Calculated properties

Compound  Space group  System  Functional  Remark  Result
Na₂In₂S₃  No. 12  -  PBE  -  shortest distance from In to its first shell of neighbours 2.536 Å; longest distance from In to its first shell of neighbours 2.767 Å
TiSiO4  Cmmm  -  PBEsol  doubtful  lowest optical phonon at the zone centre (negative if imaginary) 91.66 cm⁻¹; mean electronic relative permittivity 5.740; long-wavelength refractive index (mean over directions) 2.396
CuZr  No. 221  under uniaxial strain of +0.5% in the [110] direction  revPBE  -  density of states within about 0.2 eV of the Fermi level 1.399 states/eV per atom; mean Fermi velocity 2.935 10⁵ m/s
MnFe3Ni4  P2/m  -0.75% biaxial strain in the (001) plane  AM05  -  magnetic moment 1.41 μB per atom
Hf4Se3S5  -  sheet, -1.2% biaxial strain in its plane  PBEsol  -  mean distance to the nearest neighbour 2.551 Å; height between the outermost atoms 3.284 Å; shortest distance from Se to its first shell of neighbours 2.643 Å; longest distance from Se to its first shell of neighbours 2.656 Å
Li2ClI  R-3m  -1.2% biaxial strain in the (10-10) plane  PBE  -  volume 22.0 Å³ per atom
Y₂Mg₃Zn₅  No. 38  -  PBEsol  -  density of states within about 0.2 eV of the Fermi level 0.547 states/eV per atom
Pb₄SSe₂Te  No. 47  -  PBEsol  without LO-TO splitting  highest zone-center phonon 176 cm⁻¹